First-principles data

compound, space group, case, functional, remark, result, measured
In1 Pd1 Sr1, "P-6m2, #187", -, SevenNet-l3i5 (machine-learned potential), doubtful: it relaxed to a cell whose proportions differ from the given one's by over 8%, compression modulus 43 GPa, -
S3 Se3 Sn2 Zr1, "P3m1, #156", -, rVV10, -, calculated band-gap energy 0.4 eV, -
Au1 In1 Pd3 Sn1, "P3m1, #156", -, DFT-HSE06, -, calculated band-gap energy 0.0 eV, -
C1 Ge1 Si6, "P3m1, #156", -, HSE12s, -, D(E) averaged from about 0.2 eV below to about 0.2 eV above EF 0.048 states/eV per atom, -
Sc2PBi, P63/mmc, at 1.5 GPa, DFT-r2SCAN, without LO-TO splitting, highest phonon wavenumber at q = 0 (without LO–TO splitting) 309 cm⁻¹, -
Ag2 Pb1 S2 Se2 Si1, "C2, #5", -, DFT-r2SCAN, -, static dielectric constant 28, -
Ba1 Pt1 Zr1, "P4/nmm, #129", -, DFT-HSE06, -, lowest ω_opt(Γ) (< 0 if imaginary) 47.60 cm⁻¹, -
Al4 As4 In1 Sb1, "R3m, #160", -, DFT-PBEsol, without LO-TO splitting, highest phonon wavenumber at q = 0 (without LO–TO splitting) 372 cm⁻¹, -
Ba1 S1 Se3 Sr5 Te2, "Cm, #8", -2.4% strain applied along the [100] axis, DFT-PBEsol, without LO-TO splitting, highest phonon wavenumber at q = 0 (without LO–TO splitting) 188 cm⁻¹, -
Ir1 Mn1 Ni1 Sn1, "Pmmm, #47", -, MACE-MPA-0 (machine-learned potential), -, formation energy -0.2 eV/atom, -
Ba1 Ru2 Sn1, "R-3m, #166", -, r²SCAN+D3(BJ)-ATM, -, V/N 26 A^3/atom, -
Al2 La2 O2 S1 Se3, "Pmc2_1, #26", -, DFT-PBEsol, -, static dielectric constant 20, -
B4P2AsSb, P-4m2, -4.5% uniaxial strain along [001], DFT-HSE06, -, calculated band-gap energy 1.0 eV, -
Ga1 Hf1 Mo1 Zr1, "P4mm, #99", -, DFT-PBEsol, -, resistivity ρ at 300 K 26 μΩ cm, -
ferroelectric LiTaO3, "R3c, #161", at a pressure of 15 GPa, DFT-r2SCAN, -, "lowest ω_opt(Γ) (< 0 if imaginary) 159.8 cm⁻¹; mean κ_lat (T = 300 K) 12.38 W/(m K); κL,c(300 K) 15.15 W/(m K); average lattice thermal conductivity of the isotopically pure crystal at 300 K 12.42 W/(m K)", LiTaO3 (R3c) at ambient pressure: thermal conductivity = 4.2 W/(m K) (single crystal)
BeCu2GeTe4, I-4, -, r²SCAN+D3(BJ), -, formation energy -0.2 eV/atom, -